First-principles data

1. Ga4AuNi (P4/mmm, No. 123), (1 0 2) surface plane, ISPIN = 1: r2SCAN meta-GGA surface energy 1.1 J/m2
2. ordered Mg0.4Zn0.6Se0.2S0.8 (I-4m2, No. 119), (1 0 0) surface plane: r2SCAN+rVV10 surface energy 0.7 J/m2